gaseous RhCl(CO) by PW6B95-D3(BJ)//ωB97X-D3(BJ) (remark: the singlet is spin-contaminated, so the true gap may be twice this) => singlet energy relative to the triplet 18.3 kJ mol⁻¹